1. N4 Sc6 Si1 (space group I4/mmm): PBEsol V/N 13 Å³/atom